Computed values

Within RPBE, Ni lattice diffusion in face-centred cubic Al (remark: the same calculation in r2SCAN missed its lab check) is found to have a migration barrier of the pair of substitutional Ni and a vacancy on Al sites of 0.81 eV and a migration barrier of the Ni interstitial or interstitialcy of 0.93 eV.